Computed values

Formula & Symmetry & Method & Drude plasma frequency [eV] \\
\hline
MgPd2Ga & Fm-3m & r²SCAN, from the optical spectrum & 7.81 \\
InAg$_{2}$Ti$_{2}$ & I4/mmm & r²SCAN, from the optical spectrum & 4.01 \\